Compound  Symmetry  Case  Functional  Theoretical band gap [eV]
YScSe2  Cm  -  DFT (PBEsol)  0.0
NpAs2  P4/nmm, #129  (100) face, film 7.8 angstroms in thickness  DFT-LDA  0.0
orthorhombic CsPbBr3  Pnma  -  revTPSS  3.0
Nb4W3  Cm, #8  -  DFT (PBEsol)  0.0